[DFT (PBEsol)] HfVTi2O8 in Cmmm (remark: doubtful): density of electronic states g(E) within roughly 0.4 eV on either side of the Fermi level = 0.275 states/eV per atom, spin polarisation near the Fermi level = 90.32 %
[DFT (PBE)] V3Ti2Ge3 in P63/mcm, on the lattice of Hf3Ti2Ge3: density of electronic states g(E) within roughly 0.4 eV on either side of the Fermi level = 0.969 states/eV per atom, spin polarisation near the Fermi level = 14.91 %, maximum local spin moment = 0.952 μ_B
[DFT-LDA] Fe2PtNi9 in P4/mmm, -1% uniaxial strain along [100]: density of electronic states g(E) within roughly 0.4 eV on either side of the Fermi level = 1.136 states/eV per atom, spin polarisation near the Fermi level = -50.55 %, maximum local spin moment = 2.771 μ_B
[rev-vdW-DF2] Pb2Si4C3Ge3 in P3m1, at 1.5 GPa: density of electronic states g(E) within roughly 0.4 eV on either side of the Fermi level = 0.221 states/eV per atom
[DFT (PBEsol)] Ti6CN5 in C2/m: density of electronic states g(E) within roughly 0.4 eV on either side of the Fermi level = 0.365 states/eV per atom
[r2SCAN meta-GGA] ZrMoMnOs in I-4m2: density of electronic states g(E) within roughly 0.4 eV on either side of the Fermi level = 0.801 states/eV per atom, maximum local spin moment = 3.046 μ_B
[r2SCAN meta-GGA] WMoN2 in P-3m1 (remark: doubtful: the cells may differ in a second way, such as a distortion that only some of them made, so their differences needn't come from the stated change): density of electronic states g(E) within roughly 0.4 eV on either side of the Fermi level = 0.429 states/eV per atom
[r2SCAN meta-GGA] WNbSi4 in Cmme: density of electronic states g(E) within roughly 0.4 eV on either side of the Fermi level = 0.238 states/eV per atom
[r2SCAN+D3(BJ)] Zr2SeTe3 in Pm, lattice fixed to that of Mo2SeTe3: density of electronic states g(E) within roughly 0.4 eV on either side of the Fermi level = 0.408 states/eV per atom
[DFT (PBE)] Hf5NbN6 in C2/m: density of electronic states g(E) within roughly 0.4 eV on either side of the Fermi level = 0.312 states/eV per atom
[DFT (PBE)] W3Mo5N8 in Cm, +3% biaxial strain in the (001) plane, other dimensions held: density of electronic states g(E) within roughly 0.4 eV on either side of the Fermi level = 0.388 states/eV per atom, E_strain = 35.28 meV/atom, mean in-plane stress σ∥ (positive = tensile) = 17.25 GPa
[r2SCAN meta-GGA] ScHf3Al12 in P4mm: density of electronic states g(E) within roughly 0.4 eV on either side of the Fermi level = 0.262 states/eV per atom